{"compound": "GdDyV2O8", "space_group": "I-4m2", "method": "DFT-r2SCAN", "remark": "doubtful", "energy of mixing ΔE_mix (reference states: GdVO4 and DyVO4, both in space group I41/amd) [meV/atom]": 1.455}